{"formula": "cinnabar CdTe", "sg": "P3121", "case": "(10-10) surface, 5.2 Å film", "xc": "PBE+D3(BJ)", "remark": "doubtful: it includes the strain energy of another functional's geometry", "surface energy [J m⁻²]": 0.31}
{"formula": "NaCl-type BaS(1 1 0) slab", "case": "d_slab = 15.7 Å", "xc": "MACE-MPA-0 (machine-learned potential)", "surface energy [J m⁻²]": 0.66}
{"formula": "CoPtNi(0 1 0) slab", "sg": "Imm2", "case": "d_slab = 3.6 Å", "xc": "EAM (force field)", "surface energy [J m⁻²]": 2.55}
{"formula": "PdAsSe", "sg": "P213", "case": "(110) surface, 8.6 Å film", "xc": "DFT (PBEsol)", "surface energy [J m⁻²]": 0.88}
{"formula": "B2 IrAl(1 1 0) slab", "sg": "Pm-3m", "case": "d_slab = 19.0 Å", "xc": "PET-OMAD-S (machine-learned potential)", "surface energy [J m⁻²]": 2.05}
{"formula": "SrCuO2(0 0 1) slab", "sg": "Cmcm", "case": "d_slab = 4.0 Å", "xc": "MACE-MPA-0 (machine-learned potential)", "surface energy [J m⁻²]": 0.82}
{"formula": "anti-ThCr2Si2-type La2BiO2(1 0 1) slab", "case": "d_slab = 7.7 Å", "xc": "DFT (PBE)", "surface energy [J m⁻²]": 0.84}
{"formula": "PtCoOSe(11-20) slab", "sg": "R3m", "case": "d_slab = 9.2 Å", "xc": "DFT (PBE)", "remark": "doubtful: it includes the strain energy of another functional's geometry", "surface energy [J m⁻²]": 0.51}